Calculated properties

| compound | symmetry | method | result |
|---|---|---|---|
| cupric oxide (CuO) | P42/mmc, #131 | r2SCAN | theoretical smallest direct band-gap energy Eg,dir 0.83 eV |
| NaTe | Pbcn | HSE06 | theoretical smallest direct band-gap energy Eg,dir 1.21 eV; mass per unit volume 4.12 g/cc; signed distance to the hull of all other phases (positive above) 6 meV/atom |
| tetracalcium aluminoferrite (Ca2FeAlO5) | Ima2, #46 | HSE06 | theoretical smallest direct band-gap energy Eg,dir 3.32 eV |
| Ni2V4O9 | Cc, #9 | HSE06 | theoretical smallest direct band-gap energy Eg,dir 1.99 eV; mass per unit volume 5.23 g/cc; signed distance to the hull of all other phases (positive above) 26 meV/atom |